{"formula": "EtCOOH adsorbed on α-quartz SiO2(0001) with 9.7 geminal silanols per nm²", "case": "adsorbed without dissociation, 0.70/nm²", "xc": "r2SCAN+rVV10", "net Bader charge on the adsorbate [e]": 0.02, "vacuum level shift on adsorption [eV]": -0.67}
{"formula": "boron nitride", "sg": "F-43m, no. 216", "case": "P in an interstitial position, defect charge +3, concentration 1e20 cm⁻³, carrier-phonon scattering not included", "xc": "HSE06 (partly with r2SCAN force constants) + T-matrix and Boltzmann transport", "remark": "the same calculation in r2SCAN missed its lab check on dopants that give free carriers; the defect's scattering is probably a little low; from a small supercell, whose images affect the defect strongly", "lattice thermal conductivity at 300 K (with only the defect's force-constant change, as if it had no mass) [W/(m K)]": 364}
{"formula": "the aqueous cleavage of the Si-Ge bond of SiH2(OH)-Ge(SiH3)3 (a cluster model of SiGe) by OH⁻", "case": "3 further explicit waters, etchant at 1 mol/L, direct path with no adduct", "xc": "ωB97M-V/C-PCM//B3LYP-D4", "remark": "this method missed its lab check", "Gibbs energy of the reactant complex relative to the separated reactants (25 °C) [kJ/mol]": -17.5, "Gibbs energy of the first transition state relative to the separated reactants (Si-O forms, Si-Ge breaks and H transfer, 25 °C) [kJ/mol]": 38.1, "Gibbs energy of the intermediate relative to the separated reactants (with the bond broken and a new group on the center, 25 °C) [kJ/mol]": -69.8, "Gibbs energy of the second transition state relative to the separated reactants (H transfer, 25 °C) [kJ/mol]": -29.5, "Gibbs energy of the product complex relative to the separated reactants (25 °C) [kJ/mol]": -76.4}
{"formula": "silicon–oxygen bond rupture by the combined action of HF and HCl in water for the Si(CH3)3–OSiH3 cluster representing a low-k organosilicate", "case": "explicit solvation by 3 extra waters, 1 molar etchant in preassociated form, direct channel, not via an adduct", "xc": "LC-ωPBE-D3(BJ)/SMD//B3LYP-D4", "remark": "this method missed its lab check; the change with temperature is unreliable", "log10 of the Eyring rate per bond in s⁻¹ (80 °C, 1 mol/L of preassociated etchant)": -1.0}